DFT results

PET-OMAD-S (machine-learned potential) predicts that HfNbCSi (R3m) has a Hill-averaged shear modulus G_H of 57.18 GPa, a polycrystalline Young's modulus (Hill) of 154.1 GPa, a single-crystal elastic constant C11 of 257.4 GPa, a single-crystal elastic constant C12 of 111.7 GPa, a single-crystal elastic constant C13 of 127.3 GPa and a single-crystal elastic constant C33 of 269.9 GPa.

HSE06@PBE gives a 2D sheet of cadmium indium aluminum sulfide (CdInAlS4) a theoretical direct band gap of 1.916 eV.

DFT (PBE) gives BaSi6N8 (Imm2) (-1% biaxial strain in the (100) plane) a volume of 12.1 Å3/atom.

DFT (r2SCAN) predicts that tetragonal magnesium tin oxide (MgSnO2) (P4mm) (remark: doubtful) has a harmonic mean of the directional hole effective masses of 2.833 mₑ.